Calculated properties

crystal & space group & theory & total magnetic moment per atom [μ_B/atom] \\
\hline
Hf$_{2}$Nb$_{3}$Al$_{2}$Si$_{2}$ & Pnma & r2SCAN & 0.00 \\